a rearranged, initially bare monoclinic ZrO<sub>2</sub>(001) surface at an adsorbed HF coverage of 0.9 nm⁻² (1.07 nm² surface cell) was studied in r²SCAN+rVV10 (remark: from a provisional projection), where its mean H-O ICOHP for added H bonded to 1 O equals -9.32 eV and its mean hydrogen–oxygen bond order (ICOBI) for added hydrogen bound to 1 O equals 0.79.